Simulation summary

According to DFT (r2SCAN), cubic SiC (3C, F-43m) with 6.25% of the silicon atoms replaced by vanadium (3.0×10²¹ cm⁻³) (periodic array of neutral dopants, at the undoped r2SCAN lattice, a competing form, site symmetry -43m) (remark: not checked against measurements) has an energy above the most stable configuration (-42m site symmetry) of 0.12 eV, an average first-shell distance around vanadium of 1.962 Å, a displacement Δr of V relative to the host lattice site of 0.00 Å and a mag. moment/dopant of 1 Bohr magnetons.